Compound  System  Method  Remark  Result
ZnO  N_O–Li_Zn pair, charge -1, spin 1/2, about C3v symmetry, nucleus: Zn with 4 O at 1.97 to 2.00 Å, 2.99 Å from the atom with the most spin  DD-PBE0 on HSE06 geometries  -  quadrupole coupling eQVzz/h of ⁶⁷Zn 5.85 MHz; net spin on the atom (in its Voronoi cell) 0.003 electrons
c-In2O3  Zn_In–Ge_In pair, charge +1, spin 1/2, on the In site with 6 O at a mean 2.18 Å and the In site with 6 O at a mean 2.19 Å, about C1 symmetry, nucleus: Zn with 5 O at 2.04 to 2.19 Å, part of the defect, 2.19 Å from the atom with the most spin  hybrid DFT (HSE06)  a lower, rearranged state exists  quadrupole coupling eQVzz/h of ⁶⁷Zn -14.9 MHz; field-gradient asymmetry η 0.35; net spin on the atom (in its Voronoi cell) 0.005 electrons; net s spin on the atom (in its PAW sphere) -0.010 electrons; net p spin on the atom (in its PAW sphere) -0.006 electrons; net d spin on the atom (in its PAW sphere) 0.024 electrons
α-Al2O3  Zn_Al–C_Al pair, charge +1, spin 1/2, about C1 symmetry, nucleus: Zn with 5 O at 1.93 to 2.14 Å, part of the defect, 1.94 Å from the atom with the most spin  DD-PBE0 on HSE06 geometries  -  quadrupole coupling eQVzz/h of ⁶⁷Zn 18.5 MHz; net spin on the atom (in its Voronoi cell) 0.012 electrons